At the HSE06 on r2SCAN geometries level, an In atom (bonded to 6 O; 3.07 Å from the defect) at an O vacancy with one H 4.4 Å away (charge -1; as H on metal; the missing O was bonded to 2 In and 2 Zn; the metals nearest to the vacant site are In at 1.8 Å, In at 2.0 Å, Zn at 2.2 Å, Zn at 3.2 Å and In at 3.5 Å) in amorphous oxide of In and Zn in the atomic ratio 2:1 (remark: such values missed their lab check, which had only other elements; a learned potential made the glass; the structure isn't a minimum in HSE06; it may ionize in a larger cell; metals trap two of the electrons, and in HSE06 such forms are almost never as stable as charge +1) shows a ¹¹⁵In C_Q of 118 MHz.
According to r2SCAN with semicore states, an In atom (bonded to 6 O at 2.11 to 2.47 Å) in amorphous In-Ga-Zn-O (In:Ga:Zn = 3:1:1) (undefected host, quenched structure no. 6) (remark: such values missed their lab check, which had only other elements; a learned potential made the glass; the sign means little, as η is near 1) has a ¹¹⁵In C_Q of 199 MHz.